Simulation summary

the entrance-channel complex of the gas-phase NiCl2 + SiH(CH3)3 → NiHCl + SiCl(CH3)3 exchange reaction (triplet state) was studied in ωB97X-D3(BJ), where its S − ΣS(free reactants) at 298 K, 1 bar equals -132.0 J/(mol K), its length of the additional Ni-Si bond between the two reactants equals 2.79 Å, its bond order (Mayer) of the additional Ni···Si bonding interaction between the reactants equals 0.23, its Hirshfeld fragment charge (first reactant) equals -0.21 e and its net unpaired spin population on the atoms from the first reactant equals 1.91.
the ZrSSe-on-PtSe2 bilayer with the ZrSSe layer ordered Se-Zr-S upward, in the intermediate stacking midway between AbC AcB and AbC BaC (bottom-up stacking notation, uppercase anions, strained into a commensurate 1×1 cell) was studied in HSE06-D3(BJ) on r2SCAN+rVV10 geometries (remark: not checked against measurements), where its potential step ΔV (upper minus lower vacuum) equals 63.3 mV.
Within DFT-LDA, a (111) superlattice composed of the perovskites SrTiO3 and BaZrO3 (1/1 periodicity in cation planes, stress-free cell, space group P1, pseudocubic frame with a ≤ b ≤ c) (remark: the same calculation in PBEsol on the r2SCAN+rVV10 structure missed its lab check; its symmetry isn't settled) is found to have an ε∞,aa of 5.50, a high-frequency dielectric constant along b of 5.50 and a high-frequency relative permittivity parallel to the c axis of 5.55.
An added O atom (bonded to 6 Ti at 2.21 to 2.24 Å; 3.5 Å into the electrode from the electrode's outer plane that the polarization points towards) at O on N's site (3.5 Å into the electrode from the electrode's outer plane that the polarization points towards) in a stack of o-Hf0.5Zr0.5O2 layer with a TiN(111) electrode on each side was studied in r2SCAN meta-GGA (remark: one small model of the interface; the stack's own moments are left out), where its Bader atomic charge QB(O) in the electronic ground state equals -1.45 e.
Within ωB97M-V/SMD//B3LYP-D4, aqueous-phase scission of the hafnium–oxygen bond in Hf(OH)3-OHf(OH)3 (a molecular model for HfO2) by HF (microsolvated by 6 extra waters, 1 mol/L etchant, metal binds the entering ligand first) (remark: this method missed its lab check; the metal has fewer neighbors than in many solids, so may react far more easily than its film; the metal may hold too few waters; ωB97M-V's barriers on metals are below measured ones; forms with a further bridge, which can be much lower, were left out) is found to have a gas-phase electronic term ΔE‡_gas of the Gibbs energy of activation at 25 °C of 61.8 kJ/mol, a continuum solvation correction ΔΔG_solv to the free-energy barrier at 25 °C of -3.4 kJ/mol, a ZPE contribution to ΔG‡ at 25 °C of -4.5 kJ/mol, a thermal enthalpy term in the activation free energy at 25 °C of 0.1 kJ/mol and an entropic component of the activation free energy (−TΔS, 25 °C) of -1.1 kJ/mol.
Within r2SCAN meta-GGA, the V_O+H complex in a-InSbO with In:Sb = 5:1 (In–H–In bridge in charge state 0, bonds of 1.91 and 1.92 Å, min. H···O separation 2.55 Å) (remark: a learned potential made the glass) is found to have a net charge on H by Bader partitioning of -0.41 e.
Within rev-vdW-DF2, SiH3 adsorbed on the N(CH3)2-precovered Si-terminated NbSi2(10-12) surface (3.9 N(CH3)2/nm²) (supercell area of 1.53 nm²) (remark: this method missed its lab check on clean surfaces) is found to have a reaction energy of formation from gaseous SiH4 and gaseous H2 of -0.45 eV and an adsorption energy difference from the bare surface (positive if weaker) of 0.46 eV.
a near-interface Si vacancy, HfO2/SiO2 on (001) Si0.75Ge0.25 strained to the Si lattice (1.6 Å into Si0.75Ge0.25 from interface 4, lower (001) face of Si0.75Ge0.25 against SiO2, site bonded to 4 Si) was studied in TASK (remark: one site in one model; one charge is only metastable; the defect moves or rebonds away from this site; includes a wider rearrangement of the stack; not converged with the cell's size; the same calculation in HSE06 missed its lab check), where its E(+2/0) − EV, with EV of Si0.75Ge0.25 equals -0.50 eV and its E(+1/0) − EV, with EV of Si0.75Ge0.25 equals -0.64 eV.
A C atom (bonded to 3 H and C) of intact adsorbed Pt(MeCp)Me3 on hydroxylated monoclinic ZrO2 (-111) facet with 4.5 μ-OH groups per nm² (at a coverage of 0.75/nm²) was studied in PBEsol ΔSCF on r2SCAN+rVV10 geometries (remark: not checked against measurements), where its core-level C 1s binding-energy shift (relative to C bonded to 3 H and C in gaseous Pt(MeCp)Me3) equals -0.91 eV.
the protonolysis reaction MoCl2I2(g) + HI(g) → MoClI3(g) + HCl(g) was studied in ωB97M-V//ωB97X-D3(BJ), where its Eckart transmission coefficient for the highest-energy transition state at 100 °C equals 1, its Eckart transmission coefficient for the highest-energy transition state at 200 °C equals 1, its Eckart transmission coefficient for the highest-energy transition state at 300 °C equals 1 and its Eckart transmission coefficient for the highest-energy transition state at 400 °C equals 1.
C on B's site next to O on N's site in BN in F-43m (charge +1, C3v symmetry, atom: the defect's O, with 3 B as neighbours) was studied in r2SCAN meta-GGA, where its largest eigenvalue of the on-site force-constant matrix (all other atoms held fixed) equals 29.1 eV/Å², its self-force constant along the middle principal axis with the rest of the lattice frozen equals 28.6 eV/Å² and its lowest eigenvalue of the single-atom Hessian (all other atoms frozen) equals 23.3 eV/Å².
Within HSE06 ΔSCF on r2SCAN+rVV10 geometries, a C atom (in CHO2; bonded to H and 2 O) of the adsorbed product of the step OH* + HCOOH → O2CH* + H2O on hydroxylated (001) surface of anatase TiO2 with 4.7 terminal OH groups per nm² (at a coverage of 0.78/nm²) (remark: not checked against measurements; the real surface's full reconstruction is left out; the product may have lower forms; less sure, as electrons probably drifted into a level that the hole pulls down) is found to have a C 1s XPS chemical shift with respect to C bound to H and 2 O in gas-phase HCOOH of -0.84 eV.
A struck Ga lattice atom in GaSb in No. 216 (4 Sb nearest neighbours, 144-atom supercell at 0 K, initial velocity ~3° from [-1-1-1] and 68° from the vector to one of those neighbours, aimed to miss the Sb atom 4.5 Å ahead by 2.3 Å) was studied in r2SCAN molecular dynamics (remark: not checked against measurements), where its threshold displacement energy for any permanent damage equals 6.04 eV and its threshold displacement energy for Frenkel pair formation (not necessarily involving the struck atom) equals 6.04 eV.
Within optB88-vdW on rev-vdW-DF2 geometries, an ordered monolayer of the carboxylic acid C13H23F3O2 (R-COOH → RCOO* + ½ H2, R = 12,12,12-trifluorododecyl) on bare W(110) (remark: this kind of calculation missed its lab check; at one density or more, a carboxylate has bent over, and binds through its carbon too) is found to have a most favourable monolayer density in terms of energy per molecule (of 3.54, 4.04 and 4.72) of 3.54 molecules/nm².
The band of the bend of OH bonded to Hf and Si (mixed with the Si-O stretch of OH bonded to Si; bend of OH bonded to Si; the higher in wavenumber of 2 such; 2 modes per cell) at the reacting site before the step Hf-O-H* + HfCl4 → Hf-O-HfCl3* + HCl (earlier: HfCl4 binds at O-H and loses Cl as HCl, then H2O replaces the grafted group's Cl with OH, releasing HCl (three times)) on Q³ α-cristobalite SiO2(101) surface (4.9 SiOH nm⁻²) (1.6 nm² surface cell) was studied in DFT (PBEsol) (remark: such values missed their lab check in r2SCAN+rVV10), where its intensity-weighted harmonic frequency ΣI_iω_i/ΣI_i equals 973 cm-1.
Ru on the Sn site (Ru_Sn) in O4SnZn2 in No. 91 was studied in HSE06 hybrid DFT, where its max. stable charge state q equals 1 e and its lower end of the stable charge-state range equals -1 e.
Within HSE06 hybrid DFT, a Si dangling bond (backed by two C and one N) with P substituted for the Si, near the interface of nitrided SiO2 on 4H-SiC(11-20) (4H-SiC side, 0.7 Å from interface no. 2) (remark: one site in one model) is found to have a net spin moment, q = -2 of 0.00 μB, a shortest bond distance from the P atom, to a neighbouring N, charge state -2 of 1.791 Å and a partial charge of the phosphorus atom from intrinsic atomic orbitals, charge state -2 of 0.20 e.
The Cd-Sc pair (Cd_Ga–Sc_Ga) in wurtzite GaN in No. 186 (charge 0, spin 1/2, about Cs symmetry, nucleus: Cd with 4 N at 2.14 to 2.28 Å, part of the defect, 2.28 Å from the atom with the most spin) was studied in HSE06 hybrid DFT, where its net unpaired spin inside the atomic Voronoi polyhedron equals 0.041 electrons, its local s-channel spin population (PAW-sphere projection) equals -0.017 electrons, its PAW-sphere p spin population of the atom equals 0.023 electrons, its atomic d spin population ρd (PAW sphere) equals 0.042 electrons and its Nf↑ − Nf↓ in the atom's PAW sphere equals 0.003 electrons.
the gas-phase insertion Ta(CH3)3Cl2 + SiHCl → Ta(SiHCl2)(CH3)3Cl was studied in ωB97X-D3(BJ), where its charge on the tantalum centre in the product by Hirshfeld partitioning equals 0.58 e and its charge on the silicon centre in the product by Hirshfeld partitioning equals 0.20 e.
Within CCSD(T)//ωB97X-D3(BJ), the gas-phase dissociative ionization e⁻ + SnCl2(OiPr) → SnCl(OiPr) + Cl⁺ + 2 e⁻ (remark: not checked against measurements) is found to have a thermodynamic threshold (T = 0 K) of 14.64 eV.
the gas-phase dissociative electron attachment e⁻ + SiMe3(StBu) → SiMe3⁻ + StBu was studied in CCSD(T)//ωB97X-D3(BJ) (remark: not checked against measurements), where its thermodynamic threshold (T = 0 K) equals 2.96 eV.
Hf on La's site next to Sr on La's site in hexagonal La2O3 in P-3m1 (charge +1, spin 1/2, about C1 symmetry, nucleus: Hf with 5 O at 2.01 to 2.12 Å, part of the defect, 3.1 Å from the atom with the most spin) was studied in r2SCAN on HSE06 geometries (remark: a lower, rearranged state exists), where its net unpaired spin inside the atomic Voronoi polyhedron equals -0.010 electrons.
Within r2SCAN+rVV10, rocksalt-structured AlN with 37.5% of its cation sites taken by Mg and 12.5% by W (zero stress, one Al24Mg18W6N48 special quasirandom structure (SQS)) is found to have a cell volume per cation of 18.44 Å³.
Within HSE06 hybrid DFT, Cd on Ga's site next to Mg on Ga's site in zinc-blende GaP in F-43m (charge -1, spin 1/2, about Cs symmetry, nucleus: P with 3 Ga at 2.33 to 2.35 Å and 1 Cd at 2.52 Å, 3.92 Å from the atom with the most spin) (remark: the isotropic part lacks core polarization) is found to have an isotropic component of the phosphorus-31 hyperfine tensor of 74.0 MHz and an anisotropic part of the ³¹P hyperfine tensor, (A∥ − a_iso)/2 of 56.0 MHz.